Calculated properties

## Sc3Mg2Tc (space group P-3m1), spin-orbit: if heavy
r2SCAN results
ρ(300 K) for 8 nm × 8 nm wire (r2SCAN, SOC-corrected where applicable): 61.2 μΩ cm

## monoclinic Cu2 O7 Sr4 (space group P21/c)
r2SCAN+U+rVV10 results
V/N: 14 A^3/atom

## tetragonal As2 O1 Sr4 (space group I4/mmm)
r2SCAN results
high-frequency dielectric constant ε_∞: 6.71
lowest zone-centre optical mode frequency: 49 cm^-1
highest optical phonon frequency for q → 0 including the nonanalytic term: 395 cm^-1
average polar-mode frequency ⟨ω⟩: 59 cm^-1
minimum eigenvalue of the static dielectric tensor: 25.74

## cubic silver tantalate
r2SCAN results
B_0: 227 GPa

## Fe5Ni2 (space group I4/mmm), (110) surface
r2SCAN results
surface energy σ: 2.4 J m-2

## MgInF5 (space group C2/c)
r2SCAN results
r2SCAN-BTE κ_l ∥ a at room temperature: 4.06 W/mK
lattice thermal cond. κ_latt ∥ b (T = 300 K, r2SCAN, Boltzmann eq.): 2.36 W/mK
r2SCAN BTE lattice thermal conductivity along c at room temperature: 2.63 W/mK
r2SCAN BTE mean free path Λ_50 at 50% thermal conductivity accumulation at room temperature: 8.9 nm
mean κ_lat at room temperature with no phonon–isotope scattering (r2SCAN phonon BTE): 3.13 W/mK
τ_4ph⁻¹/τ_tot⁻¹ for heat-carrying modes (r2SCAN-BTE, T = 300 K): 20.2 %

## Th2Cu2Sn (space group Cmmm)
r2SCAN+rVV10 results
V/N: 23 A^3/atom

## Sr2PrInTe5 (space group Cmc21)
r2SCAN+rVV10, without spin-orbit coupling, averaged at 300 K results
avg. m_h*: 1.10 m0

## orthorhombic B1 Co2 Dy1 Fe2 (space group Cmm2)
r2SCAN results
remark: 4f moments left out
magnetization M: 0.0 Bohr magnetons per atom
lab value: B1 Co2 Dy1 Fe2 (P6/mmm): saturation moment per atom = 0.567 μB

## ZrCuSiAs-type LaZnAsO (space group P4/nmm)
Boltzmann equation in r2SCAN results
relative coherence contribution to the lattice thermal conductivity at room temperature (BTE, r2SCAN): 3.00 %
r2SCAN Boltzmann-transport lattice thermal conductivity anisotropy (highest/lowest direction) at room temperature: 2.45
lattice contribution to the thermal conductivity along the least conducting axis at room temperature, calculated by solving the BTE with the r²SCAN functional: 3.12 W/mK
mean relative spectral width of the phonon modes at room temperature from Boltzmann transport theory at the r²SCAN level: 2.00 %
average lattice thermal conductivity at room temperature (r2SCAN): 6.1 W/mK

## cubic Ga1 In3 O6 (space group Ia-3)
r2SCAN+rVV10 results
elastic shear modulus: 72 GPa
Young's modulus: 191 GPa

## ZnO2 (space group Pa-3)
r2SCAN results
formation energy per atom: -0.9 eV per atom
lab value: formation enthalpy = -300 kJ/mol